Calculations on NO* dissociation to N* and O* on the Rh(100) surface with optB88-vdW//rev-vdW-DF2 (remark: the same calculation in rev-vdW-DF2 missed its lab check) yield an Ea from the adsorbed reactant of 0.45 eV.
With HSE06, we obtain for Cl in an interstitial position in 4H-silicon carbide (#186) (polytype 4H, total charge Q = +1) a Cl self-force constant along the softest principal axis of 5.8 eV/Å², a middle eigenvalue of the on-site force-constant matrix of Cl of 19.5 eV/Å² and an on-site spring constant k_max of chlorine in the direction of greatest stiffness of 53.4 eV/Å².
With r²SCAN, we obtain for a defect pair of Ti substituting for Si and C substituting for Si in β-silicon nitride (net charge -2 e) (remark: the ground state's spin is unsure) a Q_N (Bader, single atom at r = 1.3 Å from the defect centre) of -1.72 e, a Q_N (Bader, single atom at r = 2.1 Å from the defect centre) of -1.89 e, a Q_N (Bader, single atom at r = 2.2 Å from the defect centre) of -2.12 e, a Q_Si (Bader, single atom at r = 2.4 Å from the defect centre) of 3.08 e, a Q_N (Bader, single atom at r = 2.4 Å from the defect centre) of -1.88 e and a Q_N (Bader, single atom at r = 2.6 Å from the defect centre) of -2.31 e.
With optB86b-vdW on r²SCAN geometries, we obtain for Nb substituting for Ru in Al3 Ru2 (#139) (chemical-potential range limited by precipitation of the pure elements or by vacancies forming spontaneously, without other compounds as competing phases) (remark: not checked against measurements) a defect formation energy of dissolved Nb, Ru-rich chemical potentials, bulk Nb reference of 1.73 eV and a defect formation energy of dissolved Nb, Al-rich chemical potentials, bulk Nb reference of 0.06 eV.
With PBEsol, we obtain for a 3-atom Au cluster on bare RuO2(110) (lowest flat-lying form) (remark: the slab's magnetism may be an artefact) a d_min(Au-Au) in the cluster of 2.59 Å, a distance to the nearest surface O atom of 2.09 Å, a Bader net charge on the supported cluster (positive = electron-deficient) of 0.40 e, a net Hirshfeld spin moment of the cluster of 0.0 μB and a binding energy of the cluster to the surface, relative to the free cluster in the same frozen geometry (positive if bound) of 3.96 eV.
Calculations on an ordered monolayer of the carboxylic acid C7H6O2 (R-COOH → RCOO* + ½ H2, R = phenyl) on clean ZrN(100) surface (3.18 molecules/nm², 1 per cell) with r²SCAN+rVV10 on rev-vdW-DF2 geometries (remark: this kind of calculation missed its lab check; such changes were mostly too negative) yield a work function change upon coating of -0.01 eV.
With r²SCAN, we obtain for lanthanum interstitial in amorphous SrTiO3 (net charge +3, mean of per-cell minimum-energy sites) (remark: a learned potential made the glass) a Bader charge on the La atom of 2.19 e and a N↑ − N↓ of 0.0 μB.
With LAK on r²SCAN geometries, we obtain for an O atom (bonded to 2 Ga and 2 Zn; to 1 Ga and 2 Zn without the defect; 3.81 Å from the defect) at interstitial H (charge -1; as a hydroxyl; nearest metals Zn at 2.2 Å, Zn at 2.4 Å, Ga at 2.5 Å, Ga at 3.0 Å and Ga at 3.0 Å) in amorphous gallium zinc oxide with an atomic Ga:Zn ratio of 1:1 (remark: such values missed their lab check; a learned potential made the glass; metals trap two of the electrons; includes a lasting rearrangement of the glass) a ¹⁷O quadrupole coupling C_Q (eQV_zz/h) of -1.89 MHz.
With HSE06 (relaxed in HSE06) + transition-state theory with r²SCAN prefactors, we obtain for interstitial H in amorphous In-Ga oxide (In:Ga = 1:1) (180-atom sample no. 5) (remark: a learned potential made the glass; the activation energy is too high, to judge by measurements) a base-10 logarithm of the defect diffusivity in cm²/s at 100 °C in the +1 charge state of -17.9, a base-10 logarithm of the defect diffusivity in cm²/s at 200 °C in the +1 charge state of -14.2, a base-10 logarithm of the defect diffusivity in cm²/s at 300 °C in the +1 charge state of -11.8 and a base-10 logarithm of the defect diffusivity in cm²/s at 400 °C in the +1 charge state of -10.2.
Calculations on a defect pair of a Ga monovacancy and Al substituting for Ga in wurtzite gallium nitride (μ_tot(q = -2) = 1 μB, μ_tot(q = -3) = 0 μB) with r²SCAN + one-dimensional multiphonon theory with HSE06 coupling (remark: such values missed their lab check badly, and real capture can be far faster) yield a direct nonradiative multiphonon electron capture cross section at T = 300 K, initial charge state -2 of 3.8e-20 cm².
Calculations on the recoil ejection of OH from the surface of α-quartz SiO2(0001), initially bare and closed by siloxane bridges, with 3.5 HCl per nm² added (recoil group: whole OH, direction: outward normal, surface attachment: 1 O-Si bond, depth of group's O below highest atom: 0.72 Å, cell: 1.44 nm², temperature: 0 K) with RPBE on r²SCAN geometries (remark: not checked against measurements) yield an energy to remove a neutral OH fragment to infinity without any relaxation of 5.56 eV.
With B3LYP-D4/C-PCM, we obtain for the second intermediate in the aqueous cleavage of the Si-O bond of Si(OSiH3)2(OH)-OSiH3 (a cluster model of SiO2) by HF with HCl (3 further explicit waters, etchant at 1 mol/L, its parts already together, associative path; at this point: adduct) a silicon–oxygen separation along the bond to the leaving group of 1.662 Å and a bond angle between the newly attached and departing groups of 91 degrees.
With PBEsol ΔSCF on r²SCAN+rVV10 geometries, we obtain for a Si atom (bonded to 3 Cl and Si; one of 2 alike) of intact adsorbed Si2Cl6 on bare AlN(10-10) (coverage 1.08 per nm²) (remark: not checked against measurements; at best metastable, as a reacted form is lower; less sure, as electrons probably drifted into a level that the hole pulls down) a chemical shift ΔEb of the silicon 2p3/2 binding energy relative to silicon bonded to 3 chlorine atoms and to silicon in Si2Cl6 vapour of -0.54 eV.
With RPBE//r²SCAN+rVV10, we obtain for the reaction OH(surface) + 1/2 Cl2(g) → Cl(surface) + 1/2 O2(g) + 1/2 H2(g) on rearranged form of hydroxylated tetragonal SrTiO3(001), SrO-ended, with OH that bridge two Sr and lattice OH, after replacing 0.8 OH per nm² by Cl (1.21 nm² cell) (remark: not checked against measurements) a mean reaction energy between zero coverage and this coverage of 0.41 eV.
With HSE06-D3//r²SCAN+rVV10, we obtain for SiH3(NiPr2) on the unhydroxylated clean wz-ZnO(10-10) surface (molecular adsorption, coverage 0.75 nm⁻²) (remark: not checked against measurements; at best metastable, as a reacted form is lower in r2SCAN+rVV10) an adsorption energy, defined as E(adsorbate/surface) − E(surface) − E(free adsorbate) of -1.45 eV.
With r²SCAN on HSE06 geometries, we obtain for Hg substituting for Ge in tetragonal germanium dioxide (charge +1, spin 1/2, about D2h symmetry, nucleus: O with 3 Ge at 1.86 to 1.89 Å, 4.38 Å from the atom with the most spin, mean of 2 alike) (remark: in a test radical the isotropic part was over 25% off the all-electron value) an isotropic ¹⁷O hyperfine constant A_iso of -17.0 MHz and a ¹⁷O anisotropic HFCC A_aniso (A∥ = A_iso + 2A_aniso) of -7.45 MHz.
With HSE06, we obtain for Cu substituting for B in boron nitride (BN) (#216) (charge -1, spin 1/2, about Cs symmetry, nucleus: N with 3 B at 1.49 to 1.51 Å and 1 Cu at 1.81 Å, 1.81 Å from the atom with the most spin, mean of 2 alike) a ¹⁴N isotropic hyperfine coupling constant of 6.16 MHz, an axial part b of the ¹⁴N hyperfine interaction (A∥ = a_iso + 2b) of 4.82 MHz, a quadrupolar coupling constant CQ for nitrogen-14 of -1.83 MHz, an asymmetry of the EFG tensor of 0.06, a site spin magnetisation (Voronoi-cell integration) of 0.072 electrons and a PAW-sphere s spin population of the atom of 0.003 electrons.
With harmonic transition-state theory on RPBE//rev-vdW-DF2, we obtain for the reaction Co(iPr-dad)2* → Co(CH3CH(CH3)NCHCNCH(CH3)CH3)(iPr-dad)* + H* on Si-terminated CoSi2(111) precovered with 6.1 H per nm² (1.49 nm² cell, iPr-dad: 1,4-diisopropyl-1,4-diazabutadiene) (remark: any barrier to entering the layer is left out; may be too fast, as any rise to the separated fragments isn't counted) a log10 of the reactive sticking coefficient at 300 °C, neglecting site blocking by the layer of -22.3.
Calculations on the aqueous reaction NH2OH + SiH(SiH3)(OSiH3)2 → Si(ONH2)(SiH3)(OSiH3)2 + H2 (undissociated molecules at 1 mol/L in pure water, no explicit solvent) with LC-ωPBE-D3(BJ)/SMD//B3LYP-D4 (remark: checked against only a few measurements) yield a free-energy change ΔG from reactants to products at 25 °C of -75.9 kJ mol⁻¹.
Calculations on an intermediate of the gas-phase ligand exchange VOCl3 + Al(N(CH3)2)3 → VO(N(CH3)2)Cl2 + Al(N(CH3)2)2Cl (S = 0, new bonds formed and old bonds not yet broken) with PBE0-D3(BJ)//ωB97X-D3(BJ) (remark: not checked against measurements) yield a relative enthalpy at 298 K (vs. separated reactants) of -129.8 kJ mol⁻¹.
Calculations on Sb on Se's site in MgZn3Se4 (P-43m) (an ordered alloy, in the growth that favours it most, with chemical potentials relative to the elements of -0.15 eV for Sb and -1.7 eV for Se) with r²SCAN with HSE06 band edges (remark: not checked against measurements) yield an E_form at the VBM (q = +3) of 0.33 eV, an E_form at the VBM (q = +2) of 0.58 eV, an E_form at the VBM (q = +1) of 0.79 eV, an E_form at the VBM (q = 0) of 1.38 eV, an E_form at the VBM (q = -1) of 2.72 eV and a formation energy for EF in the middle of the band gap of 1.38 eV.
With ωB97M-V//ωB97X-D3(BJ), we obtain for gaseous CoCp(C2Me2) (name: (2-butyne)(cyclopentadienyl)cobalt) (remark: a ground state's spin is unsure) a ground state multiplicity M of 3.
Calculations on single Si atom on free-standing 1H-MoS2 (monolayer), two S vacancies, one per face, at the shortest possible distance (activated complex for permeation) with r²SCAN+rVV10 (remark: bonds of the sheet break open) yield an absolute height relative to the sheet midplane of 0.02 Å, a Si Bader charge of 0.52 e, a magnetic moment of Si inside the projector-augmented-wave sphere of 0.02 μB, a distance from the guest Si to the nearest Mo atom in the sheet of 2.25 Å, a maximum atomic displacement Δr_max within the membrane of 0.61 Å and a distortion energy of the sheet of 3.84 eV.
With ωB97M-V/SMD//B3LYP-D4 with no outer waters, we obtain for [PdI(H2O)3]⁺(aq) (four-coordinate square planar, total spin 0) a Wiberg index for the palladium–iodine bond of 0.68, a lowest Wiberg index between palladium and an aqua ligand of 0.20 and a max Wiberg BO for Pd–aqua bonds of 0.32.